{"compound": "β-Si3N4(0001) with 6.0 NH2 and 6.0 NH per nm²", "system": "C atom (in C4H10Al; bonded to 3 H and C; one of 2 alike) of the adsorbed product of the step N-H* + AlEt3 → N-AlEt2* + C2H6, coverage 0.67 per nm²", "method": "HSE06 ΔSCF on r2SCAN+rVV10 geometries", "remark": "its lab check passed, but had no case like this; the product may have lower forms", "core-level C 1s binding energy (from the vacuum level of the adsorbate-free surface, calibrated to one measured line) [eV]": 288.59}
{"compound": "amorphous In-Ga-Zn oxide (In:Ga:Zn = 4:2:3)", "system": "O atom (bonded to 2 In, 1 Ga and 1 Zn; 2.53 Å from the defect) at interstitial H (charge -1; as H on metal; nearest metals Zn at 1.7 Å, In at 2.0 Å, Ga at 2.5 Å, Zn at 3.0 Å and In at 3.1 Å)", "method": "LAK on r2SCAN geometries", "remark": "such values missed their lab check; a learned potential made the glass; usually not the lowest form at this charge; includes a lasting rearrangement of the glass", "quadrupole coupling C_Q of ¹⁷O [MHz]": 2.95}
{"compound": "slab model of the tetragonal Hf0.5Zr0.5O2 (100) surface (P42/nmc, free-standing, 8 cation layers)", "system": "indices based on a 3.6 × 3.6 × 5.2 Å unit cell, layered Hf/Zr ordering, 4 adsorbed H2O per face, 37 Å² surface cell", "method": "r2SCAN on r2SCAN+rVV10 geometries", "remark": "the same calculation in r2SCAN+rVV10 missed its lab check", "surface energy (mean of both faces, relative to the crystal and free H2O at 0 K) [J/m²]": -0.52}
{"compound": "interstitial H in amorphous In-Ga-Zn oxide (In:Ga:Zn = 1:1:4)", "system": "156-atom sample no. 3", "method": "DD-PBE0", "remark": "a learned potential made the glass; not checked against measurements", "transition level below conduction band (+1/-1, between each charge's most stable site, counting only the hydride at -1) [eV]": -0.41, "transition level below conduction band (+1/-1, between each charge's most stable site) [eV]": -0.32}
{"compound": "gas-phase dissociation GaMe2(AsH3)⁺ → GaMe2 + AsH3⁺", "method": "ωB97M-V//ωB97X-D3(BJ)", "remark": "not checked against measurements", "dissociation energy at 0 K [eV]": 4.63}
{"compound": "amorphous In-Ga-Zn oxide (In:Ga:Zn = 3:1:1)", "system": "O atom (neighbours Ga at 1.84 Å (which has 5 O), Zn at 1.97 Å (5 O), In at 2.17 Å (6 O), In at 2.20 Å (4 O); 3.68 Å from the defect) at an O vacancy holding one H (charge -1; as H on metal; the missing O was bonded to 3 In; nearest metals In at 1.8 Å, In at 1.9 Å, In at 2.1 Å, Ga at 3.5 Å and In at 3.7 Å)", "method": "LAK on r2SCAN geometries", "remark": "such values missed their lab check; a learned potential made the glass; it may ionize in a larger cell; metals trap two of the electrons, and in HSE06 such forms are almost never as stable as charge +1", "quadrupole coupling C_Q of ¹⁷O [MHz]": -1.84, "field-gradient asymmetry η": 0.71}
{"compound": "Si28B24N54C8H10 model of amorphous SiBCN with 8 at.% hydrogen", "system": "reaction Si-C + NH3 → Si-NH2 + H-C of one molecule with one Si-C bond, scissile bond of 1.93 Å chosen to give a low-energy transition structure, attacked Si center bearing 3 N and 1 C, departing C bearing 2 B and 2 Si, angled 95°, 112° and 129° from that bond", "method": "transition-state theory on r2SCAN+rVV10", "remark": "not checked against measurements; the glass is a bond-switching model; this glass's gap and easiest reactions may be those of defects; no tunnelling or back reaction", "log10 of the rate constant in s⁻¹ (once the molecule is beside the bond, 400 °C)": 4.0, "log10 of the rate per bond in s⁻¹ (in equilibrium with the gas at 1 bar, 400 °C)": 0.9, "log10 of the rate constant in s⁻¹ (once the molecule is beside the bond, 900 °C)": 7.7, "log10 of the rate per bond in s⁻¹ (in equilibrium with the gas at 1 bar, 900 °C)": 2.4}
{"compound": "aqueous Si-OH at a corner of the cube Si8O12, whose other corners bear H", "system": "bond at the dash intact, prior to any attack", "method": "B3LYP-D4/C-PCM", "Si-O distance (bond to the leaving group) [Å]": 1.620}
{"compound": "surface reaction CCHCHCHCC_ads → CCCHCHCC_ads + H_ads on NiAl(110), Al/Ni termination", "method": "r2SCAN+rVV10//rev-vdW-DF2", "remark": "not checked against measurements", "reaction energy (each species adsorbed separately) [eV]": 0.03}
{"compound": "gas-phase dissociative ionization e⁻ + ZnMe2(NH3) → ZnMe(NH3)⁺ + CH3 + 2 e⁻", "method": "r2SCAN-D4//ωB97X-D3(BJ)", "remark": "not checked against measurements", "thermochemical threshold energy at 0 K [eV]": 8.00}
{"compound": "B + Ar system (two neutral atoms in free space)", "system": "most stable electronic state found, E = 0 for the dissociated atoms", "method": "scalar-relativistic Hartree-Fock", "remark": "not checked against measurements", "interaction energy (0.3 Å apart) [eV]": 969.4, "interaction energy (0.35 Å apart) [eV]": 675.7, "interaction energy (0.4 Å apart) [eV]": 486.2, "interaction energy (0.45 Å apart) [eV]": 361.3, "interaction energy (0.5 Å apart) [eV]": 277.0, "interaction energy (0.6 Å apart) [eV]": 175.6}
{"compound": "TiO2 in the rutile structure with Ti partially replaced by La and Mo (2 and 1, respectively, in 8 formula units)", "system": "relaxed to zero stress, lowest-energy configuration sampled, SG P1", "method": "r2SCAN+rVV10", "remark": "not checked against measurements; the rutile cell is partly reconstructed", "largest displacement of O from its ideal site [Å]": 1.09}